Calculated properties

second intermediate in the aqueous cleavage of the B-O bond of B(OH)2-OSi(OH)3 (a cluster model of borosilicate glass) by water, 4 further explicit waters, in pure water, associative path; at this point: adduct by B3LYP-D4/C-PCM => d(B–O) for the bond to the leaving group 1.520 Å
the first intermediate in the aqueous cleavage of the B-O bond of B(OH)2-OSi(OH)3 (a cluster model of borosilicate glass) by OH⁻, 6 further explicit waters, etchant at 1 mol/L, associative path; at this point: adduct by B3LYP-D4/C-PCM => d(B–O) for the bond to the leaving group 1.436 Å